Calculations on IrNaK₃O₆ in R-3c with r²SCAN yield a maximum spin moment within an atomic sphere of 0.34 Bohr magnetons and an altermagnetic stabilisation energy, min E_other − min EAM of -3.8 meV per magnetic atom.
With r²SCAN+U+rVV10, we obtain for VInHgI₆ in P312 a maximum spin moment within an atomic sphere of 2.64 Bohr magnetons.